Simulation summary

the reaction cymene* + O* → cyclo[C(C(CH3)2)CHCHC(CH3)CHCH]* + OH* on Ru(0001), cymene: p-cymene
functional: harmonic transition-state theory on rev-vdW-DF2
remark: this method missed its lab check on barriers
log10 of the forward rate constant in site⁻¹ s⁻¹ at 200 °C and unit coverages: -0.6
log10 of the forward rate constant in site⁻¹ s⁻¹ at 300 °C and unit coverages: 1.9
log10 of the forward rate constant in site⁻¹ s⁻¹ at 400 °C and unit coverages: 3.6
log10 of the reverse reaction rate per site in s⁻¹ at unit coverages and 300 °C: 2.4

In-Ga-O in the amorphous phase (In:Ga at. ratio 1:5), Ga atom (neighbours O at 1.83, 1.84, 1.88 and 1.91 Å; nearest metal Ga at 2.83 Å; 2.77 Å from the defect) at interstitial H (charge +1; as a hydroxyl; nearest metals Ga at 2.4 Å, Ga at 2.5 Å, In at 2.5 Å, Ga at 2.8 Å and Ga at 2.9 Å)
functional: LAK ΔSCF on r2SCAN geometries
remark: not checked against measurements; a learned potential made the glass; without the cell's charged background, about 0.2 eV higher per unit of positive charge
Ga 2p core-level binding energy shift relative to the Ga average in the defect-free film: 0.10 eV